First-principles data

According to DFT (PBEsol), the (001) surface of η-AuSn4 (Ccce) (13.0 Å film) has a vacuum work function of 4.25 eV.
According to WC, a neutral Se-on-S antisite (6-fold site) in a sheet of Sc4S3Se3 (20-atom cell) has an IP of 6.43 eV.